DFT results

ordered Ge0.2Si0.8 (space group C2/m, #12) | DFT-r2SCAN | formation energy: 0.01 eV/atom
Ni3In (space group P63/mmc) | N12 | volume: 12.6 Å³/atom
Ag2Tl2Rb3CsTe4 (space group Pm, #6) | PET-OMat-S (machine-learned potential) | formation energy: -0.65 eV/atom
InLiP (space group P-3m1, #164) | PET-MAD-S 1.6 (machine-learned potential) (remark: without LO-TO splitting) | highest zone-center phonon: 371 cm-1